Calculated properties

rhombohedral FeNaO2 in R-3m, rhombohedral, alternating spin-up and spin-down (11-20) planes
functional: HSE06
net moment: 0.00 μB per atom

orthorhombic Mo4W3 in Fmmm, orthorhombic, biaxially strained by +0.8% in the (001) plane
functional: PBE
density of states within about 0.2 eV of the Fermi level: 0.570 states/eV per atom
energy relative to the unstrained cell: 2.781 meV/atom
mean in-plane stress, positive in tension: 3.635 GPa

trigonal NiCo2Ir in P3m1, trigonal
functional: PBEsol
remark: doubtful
density of states within about 0.2 eV of the Fermi level: 1.214 states/eV per atom

rhombohedral Hg4SSeTe2 in R3m, rhombohedral
functional: PBE
density: 7.399 g/cm³
mean distance to the nearest neighbour: 2.725 Å
lattice constant a: 4.526 Å
mean distance from the Hg site to its 4 nearest neighbours: 2.775 Å

monoclinic NiPdGe2 in P21/c, monoclinic, biaxially strained by +3% in the (001) plane
functional: SevenNet-0 (machine-learned potential)
volume: 15.3 Å³ per atom

Cd2Zn6S7Se in Cm
functional: Stillinger-Weber (force field)
lowest optical phonon at the zone centre (negative if imaginary): 58.77 cm⁻¹

monoclinic SnInAu in Cm, monoclinic, biaxially strained by +3% in the (001) plane
functional: PBEsol
volume: 25.2 Å³ per atom

cubic SrHfO3 in Pm-3m
functional: LDA
bulk modulus: 188 GPa